Compound; Space group; Functional; Result
TiVAu; P4/nmm; r²SCAN; bulk resistivity times mean free path along the axis where the product is largest 25.2 ×10⁻¹⁶ Ω m²
Rh4Pd2Sn2B; I4/mmm; r²SCAN; bulk resistivity times mean free path along the axis where the product is largest 25.4 ×10⁻¹⁶ Ω m²
Ni₆PtSb; P-6m2; r²SCAN; "bulk resistivity times mean free path along the axis where the product is largest 11.5 ×10⁻¹⁶ Ω m²; charge-current spin polarization P_j 41 %"
Ca₂Sc₂CBi₂; I4/mmm; r²SCAN; bulk resistivity times mean free path along the axis where the product is largest 875 ×10⁻¹⁶ Ω m²
SrGaTeO₆; P-31c; r²SCAN; "bulk resistivity times mean free path along the axis where the product is largest 65.9 ×10⁻¹⁶ Ω m²; charge-current spin polarization P_j -100 %"
RhPd₄Al₅; P4/mmm; r²SCAN; bulk resistivity times mean free path along the axis where the product is largest 11.1 ×10⁻¹⁶ Ω m²
CoIn; P6/mmm; r²SCAN; "bulk resistivity times mean free path along the axis where the product is largest 21.5 ×10⁻¹⁶ Ω m²; charge-current spin polarization P_j 48 %"
Sc₂Pd₃Ge₂; C2/m; r²SCAN; bulk resistivity times mean free path along the axis where the product is largest 27.3 ×10⁻¹⁶ Ω m²
La₂PtCu₃Sn₄; P-4m2; r²SCAN; bulk resistivity times mean free path along the axis where the product is largest 24.6 ×10⁻¹⁶ Ω m²
Ni2RhPd; I4/mmm; r²SCAN; "bulk resistivity times mean free path along the axis where the product is largest 8.06 ×10⁻¹⁶ Ω m²; charge-current spin polarization P_j 22 %"
Sr₃Zn₂Ga₂; C2/m; r²SCAN; bulk resistivity times mean free path along the axis where the product is largest 50.6 ×10⁻¹⁶ Ω m²
ordered Cu₄Se₁.₅S₁.₅; R-3m; r²SCAN; bulk resistivity times mean free path along the axis where the product is largest 45.6 ×10⁻¹⁶ Ω m²
Y₂Pd₂Zn₁₅; R-3m; r²SCAN; bulk resistivity times mean free path along the axis where the product is largest 20.0 ×10⁻¹⁶ Ω m²
ordered CoIn₀.₂Ga₀.₈; P4/mmm; r²SCAN; bulk resistivity times mean free path along the axis where the product is largest 27.7 ×10⁻¹⁶ Ω m²
Sc5NiRh4; P4/mmm; r²SCAN; bulk resistivity times mean free path along the axis where the product is largest 19.1 ×10⁻¹⁶ Ω m²
Y₈Si₁₁; Imm2; r²SCAN; bulk resistivity times mean free path along the axis where the product is largest 51.1 ×10⁻¹⁶ Ω m²
MgHfSn2; R-3m; r²SCAN; bulk resistivity times mean free path along the axis where the product is largest 49.6 ×10⁻¹⁶ Ω m²
Mg₃Cu₂Al₇; R-3m; r²SCAN; bulk resistivity times mean free path along the axis where the product is largest 26.9 ×10⁻¹⁶ Ω m²
YSc₃Ni₄; R-3m; r²SCAN; bulk resistivity times mean free path along the axis where the product is largest 11.8 ×10⁻¹⁶ Ω m²
ordered Zr₀.₅Ti₂.₅Ru₂; P4/mmm; r²SCAN; bulk resistivity times mean free path along the axis where the product is largest 36.4 ×10⁻¹⁶ Ω m²
SrCu₃Se₃; R-3; r²SCAN; bulk resistivity times mean free path along the axis where the product is largest 63.7 ×10⁻¹⁶ Ω m²
ThCr2Si2-type BaPd2As2; I4/mmm; r²SCAN; bulk resistivity times mean free path along the axis where the product is largest 17.0 ×10⁻¹⁶ Ω m²
CuAl2-type diiron boride; -; r²SCAN; "bulk resistivity times mean free path along the axis where the product is largest 12.7 ×10⁻¹⁶ Ω m²; charge-current spin polarization P_j 42 %"
Pd5Cu; C2/m; r²SCAN; "bulk resistivity times mean free path along the axis where the product is largest 9.64 ×10⁻¹⁶ Ω m²; charge-current spin polarization P_j 12 %"
LaYAl; I4mm; r²SCAN; bulk resistivity times mean free path along the axis where the product is largest 31.6 ×10⁻¹⁶ Ω m²
Fe₂Pd₂Pt; Immm; r²SCAN; "bulk resistivity times mean free path along the axis where the product is largest 15.9 ×10⁻¹⁶ Ω m²; charge-current spin polarization P_j 43 %"
Sc2TiZn3; P4/mmm; r²SCAN; bulk resistivity times mean free path along the axis where the product is largest 20.2 ×10⁻¹⁶ Ω m²
BaAgInSn2; I4mm; r²SCAN; bulk resistivity times mean free path along the axis where the product is largest 31.2 ×10⁻¹⁶ Ω m²
CaAu3; Pmmn; r²SCAN; bulk resistivity times mean free path along the axis where the product is largest 14.3 ×10⁻¹⁶ Ω m²
Ni2SnTe2; P63/mmc; r²SCAN+rVV10; bulk resistivity times mean free path along the axis where the product is largest 32.4 ×10⁻¹⁶ Ω m²
Sr₂Au₆InAl; C2/m; r²SCAN; bulk resistivity times mean free path along the axis where the product is largest 30.9 ×10⁻¹⁶ Ω m²
Bi₂Sb₂Te₃; R-3m; r²SCAN+rVV10; bulk resistivity times mean free path along the axis where the product is largest 769 ×10⁻¹⁶ Ω m²